Ca2PaH8 (space group Immm) was studied in hybrid DFT (HSE06), where its calculated band gap E_g equals 0.81 eV.
Within hybrid DFT (HSE06), CuLuSrSe2S (space group Cmcm, #63) is found to have a calculated band gap E_g of 1.97 eV.
SrC2 (space group C2/m, #12) was studied in hybrid DFT (HSE06), where its calculated band gap E_g equals 3.72 eV.
HfCuNaTe2S (space group Cmcm, #63) was studied in DFT (r2SCAN), where its calculated band gap E_g equals 0.06 eV.
In3Cs2Cl5 (space group C2/m, #12) was studied in hybrid DFT (HSE06), where its calculated band gap E_g equals 1.99 eV.
Ba3Ag2Te4 (space group C2/m) was studied in hybrid DFT (HSE06), where its calculated band gap E_g equals 2.03 eV.
Ru2BaO6 (space group P-31m, #162) was studied in hybrid DFT (HSE06), where its calculated band gap E_g equals 2.19 eV.
InErCaCl6 (space group P-31c, #163) was studied in r2SCAN+rVV10 (remark: 4f levels left out), where its calculated band gap E_g equals 3.88 eV.